DFT results

Formula; Symmetry; Case; Method; Remark; Result
VMnCoSi; F-43m; (1 1 0)-oriented surface, 7.9 Å slab; optPBE-vdW; -; net magnetization 0.02 Bohr magnetons per atom
Ba3RuO5; Immm; -; SevenNet-0 (machine-learned potential); -; cell volume per atom 17.3 Å^3/atom
Hf4ZrS10; C2/m; -; r2SCAN-L; -; theoretical VBM–CBM gap 1.33 eV
CaMgYZn; F-43m; -; PBEsol; -; "elastic modulus C44 35.79 GPa; Poisson's ratio from the Hill-averaged bulk and shear moduli 0.256; isotropic aggregate V_P 4.518 km/s; S-wave velocity of the polycrystalline material 2.588 km/s; Debye temperature Θ_D from the average sound velocity 292.8 K"
CaIn2Bi; P4/mmm; In_Bi[0] defect, 32-atom cell, μ_i = μ_i(pure element); r2SCAN+SOC; doubtful: it includes the strain energy of another functional's geometry; E_f 0.24 eV
W2SiC; Pmm2; -; PBEsol; -; "electronic DOS in a window of about ±0.4 eV centered on the Fermi energy 0.528 states/eV per atom; arithmetic mean of the Voigt and Reuss shear moduli 99.95 GPa; modulus of elasticity (Hill average) 266.4 GPa; Poisson's ratio from the Hill-averaged bulk and shear moduli 0.333; isotropic aggregate V_P 5.511 km/s; S-wave velocity of the polycrystalline material 2.761 km/s"
RuNiCu8Al2; P3m1; Ru_Cu[0] defect (site 8 of 8), 36-atom cell, μ_i = μ_i(pure element); r²SCAN; -; E_f -0.03 eV
Sr2LaCu9; C2/m; V_Cu[0] defect (site 1 of 3), 36-atom simulation cell; HISS; -; electronic DOS in a window of about ±0.4 eV centered on the Fermi energy 0.409 states/eV per atom